Computed values

We ran r2SCAN+U on Cu2V2O7 [Fdd2] and found that its enthalpy of formation is -1.79 eV per atom.

When orthorhombic H1 K1 N2 Si1 [Cmce] is calculated with r2SCAN+rVV10, the enthalpy of formation is -0.87 eV per atom.

We ran HSE06 hybrid DFT on wurtzite BeTe [P63mc] and found that its enthalpy of formation is -0.49 eV per atom.

We ran DFT (PBE) on tetragonal Cs4 Pb9 [I4mm] and found that its enthalpy of formation is -0.19 eV per atom.

We ran LAK on hexagonal Cs1 K1 Na1 P1 [P-6m2] and found that its enthalpy of formation is -0.35 eV per atom.

When triclinic Ag1 Al3 Te5 [P1] is calculated with r2SCAN meta-GGA, the enthalpy of formation is -0.50 eV per atom.

We ran r2SCAN meta-GGA on Mn2NiAuSb2 [P3m1] and found that its enthalpy of formation is -0.17 eV per atom.

As measured, CuFe2O4 (phase not stated) has a formation enthalpy of -231.35 kcal/mol (298 K). We ran r2SCAN+U on inverse spinel copper ferrite [Imma] and found that its enthalpy of formation is -1.41 eV per atom.

We ran r2SCAN meta-GGA on orthorhombic B3 Be1 Hf1 Ni1 [Amm2] and found that its enthalpy of formation is -0.43 eV per atom.

We ran optB86b-vdW on cubic I1 Ir1 Se1 [P2<sub>1</sub>3] and found that its enthalpy of formation is 0.12 eV per atom.

When rhombohedral rubidium hexachloroantimonate(V) (RbSbCl<sub>6</sub>) [R-3] is calculated with DFT (PBE), the enthalpy of formation is -1.09 eV per atom.

When NbCoBe4 [Cmmm] is calculated with r2SCAN meta-GGA, the enthalpy of formation is -0.19 eV per atom.

When Ta6CN2 [P-3m1] is calculated with r2SCAN meta-GGA, the enthalpy of formation is -0.84 eV per atom.

When monoclinic Cr3 K1 O8 [C2/m] is calculated with r2SCAN+rVV10, the enthalpy of formation is -2.08 eV per atom.

We ran r2SCAN+rVV10 on orthorhombic Hf1 I1 O1 [Pmmn] and found that its enthalpy of formation is -2.10 eV per atom.

When CaSc2SnO6 [P-1] is calculated with DFT (PBE), the enthalpy of formation is -2.86 eV per atom.